## BaLa4Te5 (C2/m)
r²SCAN+rVV10 results
free-carrier plasma energy without interband screening: 3.45 eV
minimum Drude plasma frequency over polarization directions: 2.80 eV
lowest plasmon energy: 11.53 eV
solar absorptance of an opaque sample: 58 %
visible light transmission (VLT) through a 10 nm film: 77 %
hyperbolic bandwidth: 0.00 eV

## BaCr5Se8 (C2/m)
HSE06 hybrid DFT results
calculated E_g (one spin channel): 1.65 eV

## NiO6Pr2Zr (P2_1/c)
r²SCAN+U results
energy separation to the next valence band of the same spin: 0.00 eV

## caustic potash (Cmc2_1)
r²SCAN+SOC results
VB spin splitting: 0.00 meV
spin-orbit-induced spin splitting in the conduction band: 0.00 meV

## C6H16F4N2Si (P2_1)
r²SCAN+rVV10 results
DOS effective mass m_d* of the conduction band: 1.4 m₀
effective density of states in the conduction band at room temperature: 4.3e+19 per cm³
ΔE to next CB: 0.25 eV
hole effective mass: 4.2 m₀
m_h* (DOS): 4.3 m₀
N_v at room temperature: 2.3e+20 per cm³

## AgSbTe (C2/m)
HSE06 hybrid DFT results
calculated E_gap with SO coupling: 0.00 eV

## Ca4Pt2Zn3 (C2/m)
r2SCAN meta-GGA results
imaginary part of the dielectric constant due to interband transitions at 0.5 eV: 66
imaginary part of the dielectric constant due to interband transitions at 0.75 eV: 44
imaginary part of the dielectric constant due to interband transitions at 1 eV: 35
imaginary part of the dielectric constant due to interband transitions at 1.25 eV: 24
imaginary part of the dielectric constant due to interband transitions at 1.5 eV: 21
imaginary part of the dielectric constant due to interband transitions at 2 eV: 13

## Ag7Zn2GaSn2 (Cmmm)
r2SCAN meta-GGA results
average volume per atom: 18.5 Å³/atom

## Bi2Ca2Zn (Ibam)
r²SCAN+rVV10 results
solar absorptance of an opaque sample: 59 %
visible light transmission (VLT) through a 10 nm film: 25 %
hyperbolic bandwidth: 0.00 eV
absorptive part ε_2 of the interband dielectric function averaged from 800 to 2500 nm: 1.9

## GdLa2O7Sb (Imma)
r2SCAN meta-GGA results
calculated smallest direct gap: 3.46 eV
calculated E_gap with SO coupling: 3.31 eV

## Cu2GaPt8 (C2/m)
r2SCAN meta-GGA results
electric field gradient V_zz at Cu: 1.12 ×10²¹ V/m²
copper electric field gradient (EFG) asymmetry parameter: 0.91
Cu NQCC (absolute value): 5.96 MHz
highest nuclear quadrupole resonance frequency of copper: 3.36 MHz
electric field gradient V_zz at Ga: 2.34 ×10²¹ V/m²
gallium electric field gradient (EFG) asymmetry parameter: 0.26

## Fe4MgV (F-43m)
r2SCAN meta-GGA results
magnetic moment per atom: 1.16 μ_B/atom

## Mg2N4NaTc (Pmn2_1)
r²SCAN shifted to the HSE06 gap results
long-wavelength index of refraction: 2.35
clamped-ion dielectric permittivity ε(∞): 5.54
index of refraction at 589 nm: 2.52
static electronic birefringence: 0.033
birefringence Δn at 589 nm: 0.038
Abbe number: 9.3

## C5H9NO2PbS (P21)
r²SCAN+rVV10 results
hydrostatic pressure coefficient of the energy gap: -37.3 meV/GPa
calculated hydrostatic deformation potential of the gap (dE_g/dlnV): 0.77 eV
calculated volume deformation potential of the minimum direct band gap: -0.36 eV
B: 20.6 GPa

## La2PdRh3Sb4 (P-4m2)
r2SCAN meta-GGA results
plasma frequency: 3.81 eV
r.m.s. Fermi speed: 4.55 ×10⁵ m/s
ρ_0λ product: 16.3 ×10⁻¹⁶ Ω m²
lowest plasma frequency ω_p: 2.70 eV
Drude plasma energy (maximum over directions): 4.27 eV
ρλ along the most favorable axis: 13.2 ×10⁻¹⁶ Ω m²

## Bi2HgRb4 (R-3m)
r²SCAN+rVV10 results
calculated smallest direct gap: 0.74 eV
calculated E_gap with SO coupling: 0.31 eV

## Al5Mn3 (Cmmm)
r2SCAN meta-GGA results
electron occupation of the 3d subshell per manganese atom: 5.9
mean energy of the filled manganese 3d states measured from the Fermi level: -2.43 eV
electron occupation of the 3p subshell per aluminum atom: 2.4
mean energy of the filled aluminum 3p states measured from the Fermi level: -4.08 eV

## FeS2Ti6 (P-62m)
r2SCAN meta-GGA results
K_0: 146 GPa

## CuInGeSe4 (I-4)
r²SCAN+rVV10 results
effective mass of electrons: 0.17 m₀

## BiO6Pb2Ta (R-3)
r2SCAN meta-GGA results
electron effective mass in the ab plane: 1.1 m₀
electron effective mass m_e* along the c direction: 0.42 m₀

## Ba3Ru2O9 (R-3c)
r2SCAN meta-GGA results
electron occupation of the 5p subshell per barium atom: 5.9
mean energy of the filled barium 5p states measured from the Fermi level: -11.62 eV
electron occupation of the 4d subshell per ruthenium atom: 5.5
mean energy of the filled ruthenium 4d states measured from the Fermi level: -5.17 eV
electron occupation of the 2p subshell per oxygen atom: 4.9
mean energy of the filled oxygen 2p states measured from the Fermi level: -3.27 eV

## As3PS4Sc8 (R-3m)
r2SCAN meta-GGA results
formation energy per atom: -1.89 eV/atom

## Ba2Pd3CuSb4 (P-4m2)
r2SCAN meta-GGA results
d_NN(Cu–Sb): 2.72 Å
d_NN(Pd–Sb): 2.72 Å
d_NN(Ba–Pd): 3.54 Å

## Ni5Pt2Rh5 (C2/m)
r2SCAN meta-GGA results
d_NN(Ni–Ni): 2.58 Å
d_NN(Ni–Rh): 2.58 Å
d_NN(Ni–Pt): 2.61 Å